Crystal	Space group	System	Method	WF [eV]
Ca2AuGa7	P4mm	(112) surface, ending in AuGa over Ca2Ga4	r2SCAN	3.97